First-principles data

r²SCAN predicts that the (113) facet of GeO₄PdRb₂ (P4₂/m) (remark: may be polar) has a specific surface energy of 0.76 J m-2.

r²SCAN predicts that Ca₂₅NiS₂₄ (Immm) has a V/N of 23.1 Å³ per atom.

r²SCAN predicts that the (010) surface of TlPbRu2O7 (Imma) has a specific surface energy of 0.88 J m-2.

r2SCAN, against HSE06's band edges predicts that substitutional Sb on the Ti site in Ca₂O₆SnTi (P2₁/c) has a donor level below the CBM of 0.30 eV, an acceptor charge transition level referenced to the VBM of 4.54 eV and an energy separation between the deepest defect level and the nearest band edge of 0.30 eV.